Simulation summary

YCoMnO5 (Pbam, #55)
functional: r2SCAN+U
maximum on-site magnetic moment: 3.21 Bohr magnetons
min(E_non-FM) − EFM: -10 meV per magnetic atom

MgCr2ZrTe5 (Cm, #8)
functional: r2SCAN+rVV10
ρ_calc: 6.10 g cm⁻³
energy above the convex hull of competing phases: 49 meV per atom
cohesive energy per atom: 3.80 eV per atom
N(EF): 0.29 per eV per atom